Computed values

| crystal | symmetry | system | functional | remark | result | observed |
|---|---|---|---|---|---|---|
| ordered Ba0.5Sr0.5Al3 | Pmm2, No. 25 | compare: mixture | BEEF-vdW | - | BEEF-vdW formation energy -0.225 eV atom⁻¹; BEEF-vdW ensemble standard deviation of the formation energy 0.169 eV atom⁻¹; spread in the energy relative to the mixture of competing phases 20 meV atom⁻¹; ensemble probability of stability against decomposition into its competing phases 9 % | - |
| ThSiSe | I4/mmm, No. 139 | - | DFT-r2SCAN | - | E_form -1.35 eV atom⁻¹ | - |
| La3Li4Ge4 | Immm, No. 71 | - | DFT-PBE | - | calculated band gap Eg 0.00 eV | - |
| Ga2Pt2K | P-3m1, No. 164 | - | DFT-r2SCAN | - | calculated band gap Eg 0.00 eV | - |
| SnInRh | I4/mmm, No. 139 | - | DFT-r2SCAN | - | ρ 8.83 g/cm³; formation energy with respect to competing phases 5 meV atom⁻¹; energy of cohesion 4.12 eV atom⁻¹; electronic density of states at the Fermi level N(EF) 0.53 per eV per atom | - |
| Al3TlP2Se2 (001) surface | I-4m2, No. 119 | - | r2SCAN+rVV10 | - | ionisation energy I at the semilocal level 4.08 eV; semi-local DFT electron affinity (EA) 2.30 eV | - |
| defect complex formed in monoclinic ZrO2 by removing 1 Zr and inserting 1 N, 1 Ti and 1 H (−2 charge state, configuration 485866) | - | - | Our DFT code (PBEsol) | - | relative energy (starting structure = 0) -2.17 eV | - |
| TiHgBi2O6 | R3, No. 146 | - | r2SCAN+rVV10 | - | net magnetic moment μ 0.00 Bohr magnetons per atom | - |
| RhLaGe | P4/nmm, No. 129 | - | DFT-r2SCAN | - | volume per atom 22.0 Å3/atom | - |
| chalcopyrite AlCuTe2 | - | - | DFT-HSE06 | - | calculated band gap Eg 2.26 eV | band gap 2.06 eV |
| Pt2AgSn2 | P-3m1 | - | DFT-r2SCAN | - | volume per atom 19.9 Å3/atom | - |
| AlSb, doped with 10^18.35 cm⁻³ Zn, grown at 600 °C with anion share 0.55 | - | - | Our DFT code (r2SCAN) | - | log10 of the free hole concentration p in cm⁻³ 18.25; acceptor ionisation energy 0.0334 eV; supersaturation Δμ -0.695 eV | - |
| Lu2O2S | P-3m1, No. 164 | - | DFT-r2SCAN | - | shear modulus 76 GPa; elastic modulus 193 GPa | - |
| YAlSi2 | P-3m1 | (0001) surface | DFT-r2SCAN | - | activation barrier Ea for dissociative adsorption of H2(g) calculated with the r2SCAN functional 0.99 eV; TS energy for H2 bond scission calculated with the r2SCAN meta-GGA 0.99 eV; DFT-r2SCAN energy of side-by-side H2 dissociation products 0.31 eV | - |
| CsCl-type InNi (211) surface | - | NM calculation | r2SCAN+rVV10 | - | workfunction 4.49 eV | - |
| TlSbF8 | P-1 | - | DFT-HSE06 | - | calculated direct gap Eg^dir 5.34 eV | - |
| PON | P3_2, No. 145 | - | DFT-r2SCAN | - | shear modulus 81 GPa; elastic modulus 186 GPa | - |
| BaBr2O3 | R3m, No. 160 | - | evGW0 from r2SCAN | - | lowest direct quasiparticle bandgap at the evGW₀ level 6.80 eV | - |
| Pb6O10B3Br | Pbcm, No. 57 | - | DFT-HSE06 | - | calculated band gap Eg 3.91 eV | - |
| BaNaI3 | R-3, No. 148 | - | an estimate of Eu²⁺'s light (r2SCAN+U ΔSCF and a learned potential's force constants) | - | estimated Stokes shift of the Eu²⁺ emission 0.19 eV; est. emission FWHM (Eu²⁺, 300 K) 165 meV | - |
| VLi3S4 | I-42m, No. 121 | - | r2SCAN+rVV10 | - | volume per atom 20.2 Å3/atom | - |
| SnGaBaH | P3m1, No. 156 | - | r2SCAN+rVV10 | - | ρ 5.70 g/cm³; formation energy with respect to competing phases -16 meV atom⁻¹; energy of cohesion 3.41 eV atom⁻¹ | - |
| zinc-doped GaAs with a dopant concentration of 10^18.3 cm⁻³, annealed at 475 °C after growth at 550 °C, an anion share of 0.6 and a hydrogen partial pressure of 10^−1 bar | - | - | VASP (PBEsol with hybrid band edges) | in holes, at the solubility limit | log10 of the doping limit in cm⁻³ 19.48 | - |
| Ga2Au3CsSb2 (001) surface | P-4m2, No. 115 | - | r2SCAN+rVV10 | - | workfunction 2.06 eV | - |